Calculated properties

[HSEsol] AlBN2 [P-6m2]: theoretical lowest direct band-gap energy E_dir = 4.258 eV
[PBE0@PBE] ordered In0.25Ga0.5Al0.25P [Cm, monoclinic]: theoretical lowest direct band-gap energy E_dir = 2.453 eV
[HSE06@PBE] KF [Fm-3m, cubic]: theoretical lowest direct band-gap energy E_dir = 8.415 eV; vs observed: band gap = 11.0 eV
[TPSS] YNbO4 [P-4m2, tetragonal]: theoretical lowest direct band-gap energy E_dir = 2.166 eV; vs observed: YNbO4 (C2/c): optical gap = 4.4 eV (luminescence excitation spectrum)
[PBE0@PBE] ordered AlTe0.25Se0.375S0.375 [Cm, monoclinic]: theoretical lowest direct band-gap energy E_dir = 2.607 eV
[HSE06@PBE] Sn3CdS4 [C2/m, monoclinic]: theoretical lowest direct band-gap energy E_dir = 1.204 eV
[GW (G₀W₀@PBE)] wurtzite AlN [P63mc, hexagonal]: theoretical lowest direct band-gap energy E_dir = 5.763 eV; vs observed: band gap = 6.2 eV (2H, direct)
[BLYP] Au2ZnHfS4 [I-42m]: theoretical lowest direct band-gap energy E_dir = 1.152 eV
[GW (G₀W₀@PBE)] K2Te [Fm-3m, cubic]: theoretical lowest direct band-gap energy E_dir = 3.736 eV
[RPBE] Mg4TeSe3 [R3m], -3% biaxial strain in the (0001) plane: theoretical lowest direct band-gap energy E_dir = 1.481 eV
[PBE] MoTe4Br, free-standing 2D crystal, +1% uniaxial strain in its plane, at right angles to a shortest lattice vector: theoretical lowest direct band-gap energy E_dir = 1.125 eV
[mBJ] wurtzite InSb [P63mc], +0.75% shear strain between [1-100] and [11-20]: theoretical lowest direct band-gap energy E_dir = 0.598 eV; vs observed: unstrained InSb (zincblende, F-43m): band gap = 0.17 eV (300 K)